DFT results

Calculations on the recoil ejection of HfF3 from the surface of fluorinated monoclinic HfO2(001), with 7.6 bridging F per nm², then modified (added HF: 0.9 per nm²) (single trajectory, E_recoil = 11.89 eV, HfF3 with its bridging ligands kicked collectively along the outward normal, 4 Hf–O + 2 F–Hf bonds to the surface, Hf depth 1.74 Å below the top atom, cell area 1.06 nm², 0 K, leaving fragment = kicked atoms + ligands still attached − any lost) with r²SCAN molecular dynamics (remark: may be off, as the trajectory didn't conserve energy well) yield a total on-site magnetic moment of the departing fragment's atoms at 17.8 fs of 0.00 Bohr magnetons, a total on-site magnetic moment of the departing fragment's atoms at 35.8 fs of 0.00 Bohr magnetons, a total on-site magnetic moment of the departing fragment's atoms at 56.8 fs of 0.00 Bohr magnetons, a total on-site magnetic moment of the departing fragment's atoms at 82.3 fs of 0.00 Bohr magnetons, a total on-site magnetic moment of the departing fragment's atoms at 113.8 fs of 0.00 Bohr magnetons and a total on-site magnetic moment of the departing fragment's atoms at 157.3 fs of 0.00 Bohr magnetons.

Calculations on an O atom (bonded to 1 In and 2 Ga; 3.69 Å from the defect) at an O vacancy (charge 0; the missing O was bonded to 3 Ga; nearest metals Ga at 1.6 Å, Ga at 1.7 Å, Ga at 2.3 Å, Ga at 2.9 Å and Ga at 3.1 Å) in amorphous indium-gallium oxide (1:2 In:Ga) with LAK on r²SCAN geometries (remark: such values missed their lab check; a learned potential made the glass; the sign means little, as η is near 1) yield a ¹⁷O NMR quadrupolar coupling parameter C_Q of -4.29 MHz.